With r2SCAN+U, we obtain for CrAsO4 [Pnma] a highest phonon frequency of 936 cm-1, a highest longitudinal phonon frequency at gamma of 936 cm-1, a mean phonon frequency of 438 cm-1, a Debye temperature of the mean phonon frequency of 840 K, a widest phonon gap of 80 cm-1 and a zero point energy of 81.4 meV/atom. Calculations on monoclinic titanium(II) oxide [#12] with r2SCAN+U (remark: without LO-TO splitting) yield a highest zone-center phonon of 572 cm-1.